| Crystal | Symmetry | Method | States at the Fermi level [per eV per atom] |
|---|---|---|---|
| orthorhombic Ti6C4Sb | Cmcm | r2SCAN | 0.28 |
| orthorhombic AuBaSb2 | Cmcm | r²SCAN+rVV10 | 0.34 |
| orthorhombic PtCo2Y6 | Immm | r2SCAN | 0.81 |
| tetragonal Ga4Ru3Co | P4/mmm | r2SCAN | 0.75 |
| cubic GaInNi | F-43m | r2SCAN | 0.41 |
| tetragonal Ga4Pd3Sr | P4/mmm | r2SCAN | 0.40 |
| Sr2Sn2N | P21/m | r²SCAN+rVV10 | 0.31 |
| Sr3LaMn4O10 | Pm | r²SCAN+U | 0.076 |
| orthorhombic Rh6CoMo5 | Immm | r2SCAN | 0.64 |
| orthorhombic Al2Zn3Ca | Cmcm | r2SCAN | 0.22 |
| trigonal In2Zn2YLa | P-3m1 | r2SCAN | 0.56 |
| hexagonal Hf2Sc6Y | P-6m2 | r2SCAN | 0.73 |
| monoclinic Cu3Pt4Mg2 | C2/m | r2SCAN | 0.31 |
| Ni4TiS4 | I-42m | r2SCAN | 0.69 |
| tetragonal Pt2Rh5Cr | I4/mmm | r2SCAN | 0.94 |
| orthorhombic Cu3CoLa2 | Pmm2 | r2SCAN | 0.64 |
| trigonal Nb3C2 | P-3m1 | r2SCAN | 0.35 |
| orthorhombic Cr2AsP | Pmmn | r2SCAN | 0.37 |
| monoclinic Zn2Cu3Ca2 | C2/m | r2SCAN | 0.43 |
| rhombohedral EuCsS2 | R-3m | r²SCAN+rVV10 | 0.66 |
| orthorhombic SnCo5Y12 | Immm | r2SCAN | 0.49 |
| In3SnSe4 | I4/mmm | r²SCAN+rVV10 | 0.42 |
| Ba2Pt6GaGe | R-3m | r2SCAN | 0.49 |
| triclinic ZnAu3Pd | P-1 | r2SCAN | 0.30 |
| hexagonal VTaB4 | P6/mmm | r2SCAN | 0.36 |
| MgRh3Si7 | R-3c | r2SCAN | 0.24 |
| Ba2Au3ZnSb4 | P-4m2 | r²SCAN+rVV10 | 0.21 |
| RuIrGa2 | Fm-3m | r2SCAN | 0.24 |
| SrAuGa2Al | Imm2 | r2SCAN | 0.32 |
| Nb2SeS3 | R-3m | r²SCAN+rVV10 | 0.57 |
| orthorhombic Sr3Ba5 | Pmm2 | r2SCAN | 0.42 |
| DyFe2Si2 | I4/mmm | r2SCAN | 0.27 |